Simulation summary

Calculations on tricarbonyl(trimethylenemethane)ruthenium adsorbed on a full inhibitor layer of (dimethylamino)trimethylsilane (bound by SiMe3(NMe2) + H* → SiC3H9* + C2H7N; 2.5 per nm²) on low-cristobalite SiO2(101) carrying 4.9 single (non-geminal) silanols per nm² (lateral cell area 1.63 nm², under 10 Pa of gas) with transition-state theory on HSE06-D3(BJ)//r2SCAN+rVV10 (remark: not checked against measurements; with estimated vibrations) yield a log10(equilibrium coverage) of the molecularly adsorbed species at 250 °C, as a fraction of sites and with reactions neglected of -9.5.
With transition-state theory on rev-vdW-DF2//r2SCAN+rVV10, we obtain for Mo(CO)6 adsorbed on a full inhibitor layer of iodoethane (bound by EtI → C2H5* + I*; 1.7 per nm²), less one molecule per cell, on clean TiN(100) surface (lateral cell area 1.78 nm², under 10 Pa of gas) (remark: not checked against measurements; its electronic state is in doubt; with estimated vibrations) a log10(equilibrium coverage) of the molecularly adsorbed species at 250 °C, as a fraction of sites and with reactions neglected of -5.3.
With transition-state theory on r2SCAN+rVV10, we obtain for tetrakis(dimethylamido)hafnium adsorbed on a full inhibitor layer of (dimethylamino)trimethylsilane (bound by SiMe3(NMe2) → SiC5H14N* + ½ H2; 2.0 per nm²), less one molecule per cell, on clean (111) facet of Rh (lateral cell area 0.99 nm², under 10 Pa of gas) (remark: not checked against measurements; r2SCAN+rVV10's magnetism here may be an artefact; with estimated vibrations) a log10(equilibrium coverage) of the molecularly adsorbed species at 250 °C, as a fraction of sites and with reactions neglected of -3.9.
Calculations on HfCl4 adsorbed on a full inhibitor layer of octylphosphonic acid (bound by OctPO3H2 → PC8H18O3* + ½ H2; 5.4 per nm²) on clean (111) facet of Cu (lateral cell area 1.48 nm², under 10 Pa of gas) with transition-state theory on rev-vdW-DF2//r2SCAN+rVV10 (remark: not checked against measurements; with estimated vibrations) yield a log10(equilibrium coverage) of the molecularly adsorbed species at 250 °C, as a fraction of sites and with reactions neglected of -10.8.